formula  symmetry  theory  result
Sr4N2HBr  R-3m  HSE06  calculated smallest valence-to-conduction band separation at the same k-point 2.94 eV; ρ_calc 4.31 g/cm^3; E_compound − E_competing phases 4 meV atom⁻¹
KNbO2F2  P21/m  HSE06  calculated smallest valence-to-conduction band separation at the same k-point 5.32 eV
KTaOBr4  C2  HSE06+D3  calculated smallest valence-to-conduction band separation at the same k-point 3.31 eV; ρ_calc 5.05 g/cm^3; E_compound − E_competing phases -11 meV atom⁻¹
BaLaCrS4  I4mm  HSE06  calculated smallest valence-to-conduction band separation at the same k-point 2.22 eV